First-principles data

| Compound | Symmetry | Case | Theory | Volume [Å³ per atom] |
|---|---|---|---|---|
| HZO | P-4m2, #115 | P = 6 GPa | PET-OMat-S (machine-learned potential) | 11.0 |